formula  symmetry  system  functional  result
Ti2VMoN4  Cm  +3.6% biaxial strain in the (010) plane, other dimensions held  GFN1-xTB (tight binding)  E(ε) − E(0) 31.68 meV/atom; average in-plane stress (σ_xx + σ_yy)/2 (tensile > 0) 13.52 GPa
FeNi  P2/m, no. 10  +0.75% shear, axes [100] and [010]  MACE-MPA-0 (machine-learned potential)  E(ε) − E(0) 0.172 meV/atom; shear component of the stress tensor 0.644 GPa